First-principles data

HSE06 ΔSCF on r2SCAN geometries run on amorphous oxide with a metal composition of In:Ga:Zn = 2:2:1, Zn atom (neighbours O at 1.98, 1.99, 2.01, 2.06 and 2.27 Å; nearest metal Ga at 2.72 Å), melt-quench model no. 4, without defects (remark: not checked against measurements; a learned potential made the glass) finished: E_B(Zn 2p) − ⟨E_B(Zn 2p, defect-free film)⟩ = -0.30 eV
RPBE//rev-vdW-DF2 run on elementary step *C6H6 → *cyclo[CCHCHCHCHCH] + *H on the Rh(211) facet finished: activation barrier relative to the adsorbed reactant = 1.29 eV, E_a,app (from the gas-phase reactant) = 0.31 eV
HSE06-D3//r2SCAN+rVV10 run on tBuNH2 adsorbed on Si(100)-(2×1), with one Cl on each dimer atom, not dissociated, surface concentration 0.85E14 cm-2 (remark: not checked against measurements; at best metastable, as a reacted form is lower in r2SCAN+rVV10) finished: E_slab+ads − E_slab − E_ads,free = -0.30 eV
ωB97M-V//r2SCAN+rVV10 run on pyridine adsorbed on dried amorphous SiO2, with strained, exposed Si and 1.4 free OH per nm², not dissociated, surface concentration 0.69E14 cm-2 (remark: the same calculation in r2SCAN+rVV10 missed its lab check; one small patch, and a learned potential made the glass; the surface is metastable, as it has a lower form) finished: E_slab+ads − E_slab − E_ads,free = -1.83 eV
r2SCAN+rVV10 with HSE06 band edges run on 2H-MoSe2, Y(Mo), Δμ_i = 0 for all elements, relative to the elemental phases (remark: not checked against measurements) finished: midgap formation energy = -0.18 eV, preferred defect charge q with the electron chemical potential at mid-gap = -1 e
r2SCAN-D4//ωB97X-D3(BJ) run on dissociative electron attachment to gas-phase GeHI2 yielding GeI2⁻ + H (remark: not checked against measurements) finished: thermodynamic threshold energy at 0 K = -0.35 eV
r2SCAN run on C11b-WSi2 (411) twin finished: shortest Si-Si contact = 2.25 Å, shortest silicon-tungsten distance = 2.45 Å, shortest W-W contact = 2.72 Å
ωB97X-D3(BJ) run on the gas-phase reaction CH3CH2OH + SiH(NH2)3 → H2 + Si(NH2)3(OCH2CH3), second reactant: a molecular model of a hydride on nitride; surface modeled: silicon nitride finished: Δ_rS(298 K, 1 bar) = -44.1 J/(mol K), ΔZPE of reaction = -18.3 kJ mol⁻¹
r2SCAN run on coincidence interface of tetragonal MoSi2(110) with Si-terminated 3C-SiC(111), 4:9 supercell match, relative rotation 0.1°, with the strain (-2% and -2.3%) applied to SiC (remark: this method missed its lab check; an idealized interface) finished: work of adhesion, W_ad = 3.28 J m⁻²
CCSD(T)//ωB97X-D3(BJ) run on exchange reaction WCl5(g) + Zn(C2H5)2(g) → W(C2H5)Cl4(g) + Zn(C2H5)Cl(g) (remark: not checked against measurements; strong spin-orbit coupling is left out) finished: enthalpy change from reactants to products at 298 K = -85.6 kJ mol⁻¹
rev-vdW-DF2 run on hydroxylated (-111) surface of monoclinic HfO2 with 2.3 terminal OH/nm² and 2.3 bridging OH/nm², band of the wag of CH2 bonded to C and S (mixed with the rock of CH3 bonded to C; one mode per cell) at the reacting site after the step OH* + EtSH → SEt* + H2O, computational cell 1.3 nm² in area (remark: such values missed their lab check in r2SCAN+rVV10; the product may have lower forms) finished: harmonic frequency ω = 1237 cm^-1
r2SCAN with spin–orbit coupling run on Sn5Li13 (P-3m1, trigonal), r2SCAN lattice parameters and atomic positions finished: average Fermi velocity = 7.91 ×10⁵ m/s
ωB97X-D3(BJ) run on TS of the protolysis SiCl(CH3)3(g) + N2H4(g) → Si(CH3)3(NHNH2)(g) + HCl(g), singlet reaction channel finished: absolute value of the imaginary frequency = 93 cm^-1, sum of Hirshfeld charges on the atoms of the first reactant = -0.29 e
LDA run on magnesium and zirconium co-doped zinc blende AlN, 4.17 at.% Mg and 4.17 at.% Zr on the cation sublattice, no applied stress, one SQS realization with cell contents Al44Mg2Zr2N48 (remark: not checked against measurements) finished: energy relative to the wurtzite phase = 63.1 meV per formula unit
r2SCAN run on amorphous InGaZnO4 of low density (4.75 g/cm³), In atom (bonded to 5 O; 3.50 Å from the defect) at interstitial H (charge -1; as H on metal; nearest metals In at 1.8 Å, Ga at 2.8 Å, In at 3.1 Å, In at 3.1 Å and Zn at 3.2 Å) (remark: such values missed their lab check, which had only other elements; a learned potential made the glass; usually not the lowest form at this charge) finished: ¹¹⁵In quadrupole coupling C_Q (eQV_zz/h) = 258 MHz, quadrupolar asymmetry = 0.31
RPBE run on Al3Pt2 (P-3m1, trigonal), vacancy-mediated Al self-diffusion jump, 2.87 Å hop from the Al 2d site to a symmetry-equivalent site, Δr = (0.33, 0.67, -0.29) in fractional coordinates (remark: not checked against measurements) finished: energy barrier E_b = 0.71 eV